Computed values

Cu(P(CH3)3)(acac) adsorbed on Al-terminated θ-CuAl2(001) precovered with 16.4 H per nm², 1.83 nm² cell, acac: acetylacetonate by rev-vdW-DF2 (remark: the surface itself rearranges; a bond is so stretched that an adsorbate may be little more than its pieces; the layer rearranges into a higher form than its reference, and a lower one may exist; an adsorbed state may be short-lived; it may split as it lands; may include a further rebuilding of the surface) → d_min(Cu_ads-Cu_surf) 2.48 Å, shortest Cu–Al bond length between adsorbate and surface 2.52 Å, shortest C–Al bond length between adsorbate and surface 2.06 Å, shortest O–Al bond length between adsorbate and surface 1.82 Å, maximum C–C bond distance in the adsorbate 1.52 Å, d_max(C-O) within the adsorbate 1.55 Å